* AuPd5Si [P4/mmm]: DFT (r2SCAN) colour CIELAB (L*) 80, colour CIELAB (a*) 2, colour CIELAB (b*) 6, colour CIELAB (C*) 6